Computed values

DFT-LDA run on 4H-zinc sulphide, (0001) in-plane biaxial strain of +0.8% finished: E_strain = 1.285 meV/atom, average in-plane normal stress (+ tensile, − compressive) = 1.350 GPa
DFT (PBE) run on Re2MoO9 in P4/mmm, -1% uniaxial strain along [110] finished: density of states N(E) averaged over approximately EF ± 0.4 eV = 0.174 states/eV per atom, E_strain = 1.013 meV/atom, stress along the uniaxial loading direction (positive for tension) = -2.205 GPa
DFT-LDA run on NbSnSi4Ge6 in C222 finished: volume = 22.7 A^3/atom
rev-vdW-DF2 run on AuInClBr in Amm2 (remark: doubtful) finished: density of states N(E) averaged over approximately EF ± 0.2 eV = 0.101 states/eV per atom
PET-MAD-S 1.6 (machine-learned potential) run on ReWMo2O12 in Imm2 (remark: without LO-TO splitting) finished: highest phonon wavenumber at q = 0 (without LO–TO splitting) = 980 1/cm
DFT (PBEsol) run on cubic SZO finished: computed energy band gap = 3.23 eV
DFT (PBE) run on SnSiO4 in P21, under an applied pressure of 5 GPa (remark: doubtful: it relaxed to a cell whose proportions differ from the given one's by over 8%) finished: volume = 12.5 A^3/atom
PBE+D3(BJ) run on As2Sb2SeTe5 in Cm finished: average As-site bond length (5 nearest neighbors) = 2.887 Å